{"compound": "Sc5SbTe4", "space_group": "I4/m", "method": "r2SCAN meta-GGA", "density [g/cm3]": 5.58, "signed distance to the hull of all other phases (positive above) [meV/atom]": 55, "E_coh [eV per atom]": 4.43, "density of states at the Fermi energy [per eV per atom]": 0.71}
{"compound": "Ca-Cu-Zn compound CaCu4Zn8", "space_group": "I4/mmm, no. 139", "method": "r2SCAN+rVV10", "density [g/cm3]": 7.37, "signed distance to the hull of all other phases (positive above) [meV/atom]": 11, "E_coh [eV per atom]": 2.65, "density of states at the Fermi energy [per eV per atom]": 0.34}
{"compound": "Sc4GeSe3", "space_group": "Pm-3m, no. 221", "method": "r2SCAN+rVV10", "density [g/cm3]": 5.02, "signed distance to the hull of all other phases (positive above) [meV/atom]": 10, "E_coh [eV per atom]": 5.31, "density of states at the Fermi energy [per eV per atom]": 0.37}
{"compound": "GaInTeSe", "space_group": "P-6m2, no. 187", "method": "r2SCAN+rVV10", "density [g/cm3]": 5.43, "signed distance to the hull of all other phases (positive above) [meV/atom]": 25, "E_coh [eV per atom]": 3.25}
{"compound": "Ni9GaB8 (nickel gallium boride)", "space_group": "Cmcm, no. 63", "method": "r2SCAN meta-GGA", "density [g/cm3]": 7.46, "signed distance to the hull of all other phases (positive above) [meV/atom]": 26, "E_coh [eV per atom]": 5.48, "density of states at the Fermi energy [per eV per atom]": 0.45}
{"compound": "Ca-Ag-Cd compound CaAg2Cd9", "space_group": "I41/amd, no. 141", "method": "r2SCAN meta-GGA", "density [g/cm3]": 8.00, "signed distance to the hull of all other phases (positive above) [meV/atom]": 11, "E_coh [eV per atom]": 1.60, "density of states at the Fermi energy [per eV per atom]": 0.37}
{"compound": "Pd-Au compound Pd2Au7", "space_group": "P-31m, no. 162", "method": "r2SCAN meta-GGA", "density [g/cm3]": 17.37, "signed distance to the hull of all other phases (positive above) [meV/atom]": 21, "E_coh [eV per atom]": 3.64, "density of states at the Fermi energy [per eV per atom]": 0.31}
{"compound": "Hf4C3N", "space_group": "R-3m", "method": "r2SCAN+rVV10", "density [g/cm3]": 12.98, "signed distance to the hull of all other phases (positive above) [meV/atom]": 9, "E_coh [eV per atom]": 8.22, "density of states at the Fermi energy [per eV per atom]": 0.14}
{"compound": "AlZr6N4", "space_group": "Cmcm", "method": "r2SCAN meta-GGA", "density [g/cm3]": 6.61, "signed distance to the hull of all other phases (positive above) [meV/atom]": 51, "E_coh [eV per atom]": 6.68, "density of states at the Fermi energy [per eV per atom]": 0.37}
{"compound": "CaZrV2O8 (calcium zirconium vanadium oxide)", "space_group": "I-4m2, no. 119", "method": "r2SCAN meta-GGA", "density [g/cm3]": 3.97, "signed distance to the hull of all other phases (positive above) [meV/atom]": -11, "E_coh [eV per atom]": 6.37}
{"compound": "SrLaGaO4 (strontium lanthanum gallium oxide)", "space_group": "P212121, no. 19", "method": "r2SCAN meta-GGA", "density [g/cm3]": 5.76, "signed distance to the hull of all other phases (positive above) [meV/atom]": 6, "E_coh [eV per atom]": 5.81, "experiment": "SrLaGaO4 (K2NiF4 type, I4/mmm): density = 6.388 g/cm³"}
{"compound": "ZnScGaO4", "space_group": "R3m", "method": "r2SCAN+rVV10", "density [g/cm3]": 5.18, "signed distance to the hull of all other phases (positive above) [meV/atom]": 38, "E_coh [eV per atom]": 5.54}
{"compound": "Sc3Te2Se", "space_group": "C2/m, no. 12", "method": "r2SCAN meta-GGA", "density [g/cm3]": 5.46, "signed distance to the hull of all other phases (positive above) [meV/atom]": 63, "E_coh [eV per atom]": 4.64, "density of states at the Fermi energy [per eV per atom]": 0.40}
{"compound": "B2 BeTi", "method": "r2SCAN meta-GGA", "density [g/cm3]": 3.76, "signed distance to the hull of all other phases (positive above) [meV/atom]": 27, "E_coh [eV per atom]": 4.40, "density of states at the Fermi energy [per eV per atom]": 0.24}
{"compound": "TiTe4", "space_group": "P4/mcc", "method": "r2SCAN+rVV10", "density [g/cm3]": 6.34, "signed distance to the hull of all other phases (positive above) [meV/atom]": 24, "E_coh [eV per atom]": 3.46, "density of states at the Fermi energy [per eV per atom]": 0.29}
{"compound": "Zn2SiO4", "space_group": "R-3", "method": "r2SCAN meta-GGA", "density [g/cm3]": 4.26, "signed distance to the hull of all other phases (positive above) [meV/atom]": -33, "E_coh [eV per atom]": 4.97, "experiment": "density = 4 g/cm³ (willemite, specific gravity of mineral)"}